a free-standing TiO$_2$(101) thin film (rutile, P42/mnm, 6 cation layers) (2×1 cell, with 1 NH3 taken up on each face per 50 Å² cell) was studied in PBEsol on r2SCAN+rVV10 geometries (remark: not checked against measurements; these methods wrongly put other TiO2 phases below rutile), where its formation energy from bulk rutile (P42/mnm) and free NH$_3$ molecules at 0 K equals 179.9 meV per cation.